{"compound": "Be2Si2SbAs3", "space_group": "C2", "method": "GW (G0W0@r²SCAN)", "onset of strong absorption (10 per μm) [eV]": 2.922, "reflectance at 589 nm [%]": 31.23, "refractive index at 589 nm": 3.534, "extinction coefficient at 589 nm": 0.017, "refractive index at 193 nm": 1.842, "extinction coefficient at 193 nm": 2.980}
{"compound": "NaCl-type magnesium selenide", "observed": "refractive index 2.44 (rock salt, at 589 nm)", "method": "MS1", "onset of strong absorption (10 per μm) [eV]": 4.192, "reflectance at 589 nm [%]": 19.31, "refractive index at 589 nm": 2.568, "extinction coefficient at 589 nm": 0.000, "refractive index at 193 nm": 2.075, "extinction coefficient at 193 nm": 2.318}
{"compound": "ordered Al1.5Ga2.5C3", "space_group": "Pm", "method": "r²SCAN0", "onset of strong absorption (10 per μm) [eV]": 4.371, "reflectance at 589 nm [%]": 22.46, "refractive index at 589 nm": 2.802, "extinction coefficient at 589 nm": 0.000, "refractive index at 193 nm": 3.409, "extinction coefficient at 193 nm": 2.384}
{"compound": "Mg4ZnSSe4", "space_group": "P1", "method": "r²SCAN-L", "onset of strong absorption (10 per μm) [eV]": 4.098, "reflectance at 589 nm [%]": 16.08, "refractive index at 589 nm": 2.339, "extinction coefficient at 589 nm": 0.000, "refractive index at 193 nm": 1.984, "extinction coefficient at 193 nm": 1.611}
{"compound": "InSb2O4Cl", "space_group": "P4/mmm", "method": "HSE12", "onset of strong absorption (10 per μm) [eV]": 4.391, "reflectance at 589 nm [%]": 15.81, "refractive index at 589 nm": 2.320, "extinction coefficient at 589 nm": 0.000, "refractive index at 193 nm": 2.952, "extinction coefficient at 193 nm": 1.222}
{"compound": "ordered ZnAs1.75P0.25", "space_group": "P1", "method": "HSE06", "onset of strong absorption (10 per μm) [eV]": 2.367, "reflectance at 589 nm [%]": 33.79, "refractive index at 589 nm": 3.776, "extinction coefficient at 589 nm": 0.015, "refractive index at 193 nm": 1.913, "extinction coefficient at 193 nm": 2.711}
{"compound": "VSe2H", "space_group": "R3m", "method": "rev-vdW-DF2", "onset of strong absorption (10 per μm) [eV]": 1.635, "reflectance at 589 nm [%]": 49.66, "refractive index at 589 nm": 5.043, "extinction coefficient at 589 nm": 1.885, "refractive index at 193 nm": 1.183, "extinction coefficient at 193 nm": 1.550}
{"compound": "AlInB8P6Sb4", "space_group": "Pm", "method": "rev-vdW-DF2", "onset of strong absorption (10 per μm) [eV]": 2.475, "reflectance at 589 nm [%]": 35.19, "refractive index at 589 nm": 3.905, "extinction coefficient at 589 nm": 0.201, "refractive index at 193 nm": 1.678, "extinction coefficient at 193 nm": 2.953}
{"compound": "B8C4SeS3", "space_group": "C2", "method": "HSE06", "onset of strong absorption (10 per μm) [eV]": 5.054, "reflectance at 589 nm [%]": 20.93, "refractive index at 589 nm": 2.686, "extinction coefficient at 589 nm": 0.001, "refractive index at 193 nm": 3.830, "extinction coefficient at 193 nm": 0.611}
{"compound": "Ge4SeTe2S", "space_group": "Cm", "method": "PBEsol", "remark": "doubtful", "onset of strong absorption (10 per μm) [eV]": 0.730, "refractive index at 589 nm": 3.730}
{"compound": "Cu4Zn2SiGeSe8", "space_group": "Amm2", "method": "MVS", "onset of strong absorption (10 per μm) [eV]": 2.161, "reflectance at 589 nm [%]": 24.99, "refractive index at 589 nm": 2.919, "extinction coefficient at 589 nm": 0.454, "refractive index at 193 nm": 2.341, "extinction coefficient at 193 nm": 1.599}
{"compound": "In2Ga3BAs6", "space_group": "Pm", "method": "SCAN+rVV10", "onset of strong absorption (10 per μm) [eV]": 1.785, "reflectance at 589 nm [%]": 39.60, "refractive index at 589 nm": 4.169, "extinction coefficient at 589 nm": 0.944, "refractive index at 193 nm": 1.317, "extinction coefficient at 193 nm": 2.593}
{"compound": "AlBiTaNbO8", "space_group": "P2", "method": "PBEsol", "onset of strong absorption (10 per μm) [eV]": 3.106, "reflectance at 589 nm [%]": 21.03, "refractive index at 589 nm": 2.694, "extinction coefficient at 589 nm": 0.000, "refractive index at 193 nm": 2.090, "extinction coefficient at 193 nm": 1.408}
{"compound": "Rh4P4Se3S", "space_group": "R3", "method": "mBJ", "onset of strong absorption (10 per μm) [eV]": 2.059, "reflectance at 589 nm [%]": 49.24, "refractive index at 589 nm": 5.626, "extinction coefficient at 589 nm": 0.654, "refractive index at 193 nm": 1.641, "extinction coefficient at 193 nm": 2.279}
{"compound": "YGa2ScN4", "space_group": "Pmm2", "method": "PBEsol", "onset of strong absorption (10 per μm) [eV]": 3.096, "reflectance at 589 nm [%]": 24.73, "refractive index at 589 nm": 2.978, "extinction coefficient at 589 nm": 0.033, "refractive index at 193 nm": 1.969, "extinction coefficient at 193 nm": 1.985}
{"compound": "In3GaSc2P6", "space_group": "C222", "method": "r2SCAN", "onset of strong absorption (10 per μm) [eV]": 2.474, "reflectance at 589 nm [%]": 33.67, "refractive index at 589 nm": 3.762, "extinction coefficient at 589 nm": 0.102, "refractive index at 193 nm": 1.781, "extinction coefficient at 193 nm": 1.891}
{"compound": "Al2InGa3PAs5", "space_group": "R3", "method": "r2SCAN", "onset of strong absorption (10 per μm) [eV]": 2.460, "reflectance at 589 nm [%]": 33.23, "refractive index at 589 nm": 3.713, "extinction coefficient at 589 nm": 0.179, "refractive index at 193 nm": 1.338, "extinction coefficient at 193 nm": 2.722}
{"compound": "Cd2Hg2Mg3Zn3Se10", "space_group": "Pm", "method": "r²SCAN50", "onset of strong absorption (10 per μm) [eV]": 4.352, "reflectance at 589 nm [%]": 15.09, "refractive index at 589 nm": 2.270, "extinction coefficient at 589 nm": 0.000, "refractive index at 193 nm": 2.691}
{"compound": "CaSnP2O8", "space_group": "C2/m", "method": "HSE06", "onset of strong absorption (10 per μm) [eV]": 6.855, "reflectance at 589 nm [%]": 5.884, "refractive index at 589 nm": 1.641, "extinction coefficient at 589 nm": 0.000, "refractive index at 193 nm": 1.896, "extinction coefficient at 193 nm": 0.028}
{"compound": "In2AlAsSb2", "space_group": "P1", "method": "PBEsol", "onset of strong absorption (10 per μm) [eV]": 1.423, "reflectance at 589 nm [%]": 42.92, "extinction coefficient at 589 nm": 1.714, "refractive index at 193 nm": 0.753, "extinction coefficient at 193 nm": 2.131}
{"compound": "K2Li2TiSe4", "space_group": "C222", "method": "HSE06", "onset of strong absorption (10 per μm) [eV]": 3.476, "reflectance at 589 nm [%]": 14.28, "refractive index at 589 nm": 2.215, "extinction coefficient at 589 nm": 0.000, "refractive index at 193 nm": 2.179, "extinction coefficient at 193 nm": 1.139}
{"compound": "CsRbLiSb", "space_group": "P2_1/m", "method": "PBEsol", "onset of strong absorption (10 per μm) [eV]": 1.728, "reflectance at 589 nm [%]": 39.45, "refractive index at 589 nm": 3.735, "extinction coefficient at 589 nm": 1.502, "refractive index at 193 nm": 0.999, "extinction coefficient at 193 nm": 0.879}
{"compound": "B1 potassium bromide", "observed": "refractive index 1.559 (NaCl type, at 589 nm, 291 K)", "method": "mTASK", "onset of strong absorption (10 per μm) [eV]": 9.857, "reflectance at 589 nm [%]": 3.139, "refractive index at 589 nm": 1.431, "extinction coefficient at 589 nm": 0.000, "refractive index at 193 nm": 1.525, "extinction coefficient at 193 nm": 0.000}
{"compound": "Y2LuScS6", "space_group": "C2/m", "method": "PBEsol", "onset of strong absorption (10 per μm) [eV]": 2.495, "reflectance at 589 nm [%]": 29.21, "refractive index at 589 nm": 3.324, "extinction coefficient at 589 nm": 0.294, "refractive index at 193 nm": 1.889, "extinction coefficient at 193 nm": 2.068}